Computed values

DFT (PBEsol) predicts that Cs2MoOF5 in I4mm (under biaxial strain of -2.4% in the (001) plane) has a net moment of 0.11 μB per atom. HSE06 hybrid DFT gives Ta4Nb4CoRu in Cmmm a net moment of 0.12 μB per atom. HSE06 hybrid DFT predicts that CrRu2Pb in R-3m has a net moment of 0.00 μB per atom. MVS predicts that HfV2PtS8 in C2/m has a net moment of 0.17 μB per atom. MN15-L gives Hf2CrN in Immm (lattice fixed to that of Hf2TiN) a net moment of 0.50 μB per atom. WC gives Ag2Rh3Zn in P4/mmm (lattice fixed to that of Ag2Cu3Zn) a net moment of 0.00 μB per atom. optB88-vdW gives Y2Mn2CoCuGe4 in C222 a net moment of 0.69 μB per atom. PBEsol+SOC predicts that PtNi4 in I4/m (uniaxial strain ∥ [110]: -4.5%) has a net moment of 0.55 μB per atom. optB88-vdW predicts that V3GaO8 in Cm (uniaxial strain ∥ [010]: -3.6%) has a net moment of 0.17 μB per atom. In experiments on Au2Mn (I4/mmm), the saturation moment per atom is 1.16 μB (in a saturating field, field-induced ferromagnetic state, above 20 kOe). r2SCAN meta-GGA gives Au2Mn in C2/m a net moment of 1.39 μB per atom. optB86b-vdW+SOC gives MnP2 in P6/mmm (remark: not the ground state) a net moment of 0.00 μB per atom. DFT (PBEsol) predicts that Ca3EuSn8 in P-3m1 has a net moment of 0.58 μB per atom. r2SCAN meta-GGA predicts that MnGaAl in P42/mmc has a net moment of 0.66 μB per atom. HSE12 predicts that MgMnPt2 in Pmmm (under 3 GPa pressure) has a net moment of 0.00 μB per atom. Measurements on unstrained Mn3Ga (D022, I4/mmm) find a saturation moment per atom of 0.26 μB. optB88-vdW gives D022-Mn3Ga in I4/mmm (uniaxial strain ∥ [001]: +2%) a net moment of 0.45 μB per atom. PBEsol+SOC gives MgMn2O3 in Immm (remark: not the ground state) a net moment of 1.62 μB per atom. PBEsol+U+SOC gives BaMoAsO6 in P312 a net moment of 0.11 μB per atom. r2SCAN meta-GGA predicts that CoAlF6 in R-3 has a net moment of 0.50 μB per atom. MGGAC predicts that AgCuAsO4 in I-4 has a net moment of 0.14 μB per atom. r2SCAN meta-GGA gives FeNiP in P4/nmm a net moment of 0.39 μB per atom. DFT-LDA gives NiPt2Fe in P4/mmm a net moment of 1.13 μB per atom. DFT (PBEsol) gives Mn3Pt2 in P4/mmm (remark: not the ground state; doubtful) a net moment of 1.78 μB per atom. DFT-LDA predicts that CoAg5 in Cmmm (remark: not the ground state) has a net moment of 0.24 μB per atom. HSE03 gives MgMnCo2 in P4/mmm (under biaxial strain of -2.25% in the (001) plane) (remark: doubtful: it relaxed to a cell whose proportions differ from the given one's by over 8%) a net moment of 1.90 μB per atom. PBEsol+SOC predicts that PtNi2Zn in I-4m2 has a net moment of 0.24 μB per atom. DFT (PBEsol) predicts that CrCoGe in P63/mmc has a net moment of 0.73 μB per atom. DFT (PBEsol) gives CuSnF6 in P-1 (uniaxial strain ∥ [010]: -4.5%) a net moment of 0.12 μB per atom. r2SCAN meta-GGA predicts that YBaCuFeO5 in P4mm (uniaxial strain ∥ [001]: -1%) (remark: not the ground state) has a net moment of 0.54 μB per atom. v2-sregTM predicts that hexagonal Mn3Sn has a net moment of 2.57 μB per atom. PBEsol+SOC gives Fe3NiB2 in Fmm2 a net moment of 1.03 μB per atom. DFT (PBEsol) gives TaCrSiC3 in P3m1 (lattice fixed to that of TaMoSiC3) a net moment of 0.28 μB per atom. AM05 gives FeIn in P4/mmm a net moment of 1.02 μB per atom.